DFT results

According to r2SCAN+rVV10, rhombohedral In$_{4}$AlP$_{3}$As$_{2}$(11-20) surface [No. 160] (8.3 Å thin film) has an ionization potential of 5.46 eV.
At the r2SCAN meta-GGA level, tetragonal hafnium germanate(0 0 1) surface [No. 88] (8.0 Å thin film) shows an ionization potential of 7.85 eV.
According to HSE03, the (100) surface of rutile GeO2 [P42/mnm] (6.6 Å film) has an ionization potential of 9.53 eV.
At the DFT (PBEsol) level, the (001) surface of NiWO4 [P2/c] (4.9 Å film) shows an ionization potential of 6.53 eV.
At the HSE06@PBE level, a nanosheet of orthorhombic Sn$_{3}$ZnO$_{4}$ [No. 25] (2 layers thick) (remark: doubtful) shows an ionization potential of 4.42 eV.
Measurements on AlN (P63mc) find an ionisation energy of 9.5 eV (air-exposed epitaxial film, unchanged after sputter and anneal, synchrotron ARUPS). At the RPBE level, cubic aluminum nitride(1 1 0) surface [No. 216] (6.2 Å thin film) shows an ionization potential of 5.53 eV.
According to DFT (PBEsol), rhombohedral ZnInAlO$_{4}$(11-20) surface [No. 160] (6.6 Å thin film) has an ionization potential of 6.21 eV.
According to DFT-LDA, tetragonal K$_{2}$CdSiSe$_{4}$(1 0 0) surface [No. 82] (11.3 Å thin film) has an ionization potential of 5.34 eV.
At the revPBE+D3(BJ) level, monoclinic Cu$_{3}$In$_{2}$AlO$_{6}$(1 0 0) surface [No. 12] (14.1 Å thin film) shows an ionization potential of 5.61 eV.
At the DFT (PBE) level, a nanosheet of trigonal ordered InSe$_{0.5}$S$_{0.5}$ [No. 156] (2 layers thick) shows an ionization potential of 5.75 eV.
At the DFT (PBEsol) level, the (001) surface of wolframite-type MgWO4 [P2/c] (7.5 Å film) shows an ionization potential of 6.71 eV.
According to DFT (PBE), orthorhombic In$_{3}$AsSb$_{2}$(0 1 0) surface [No. 44] (6.9 Å thin film) has an ionization potential of 4.75 eV.
At the DFT (PBEsol) level, zinc blende boron nitride(1 1 0) surface (6.4 Å thin film) shows an ionization potential of 6.55 eV.
According to HSE06@PBE, N-phase sodium niobium oxide(11-20) surface (11.0 Å thin film) has an ionization potential of 7.67 eV.
According to DFT (PBEsol), a nanosheet of monoclinic SnPtSe$_{4}$ [No. 10] (1L) has an ionization potential of 5.46 eV.
At the DFT (PBEsol) level, anatase-type zirconium oxide(0 0 1) surface (10.8 Å thin film) shows an ionization potential of 5.99 eV.